Within DFT-r2SCAN, BiRhTe (P2₁/c, monoclinic) is found to have a volume of 24.5 Å³/atom.
Within DFT-r2SCAN, TiSn₂O₆ (P4₂/mnm, tetragonal) is found to have a mean Bader basin volume (Ti) of 6.9 Å³, a mean Bader basin volume (Sn) of 9.8 Å³ and a mean Bader basin volume (O) of 12.9 Å³.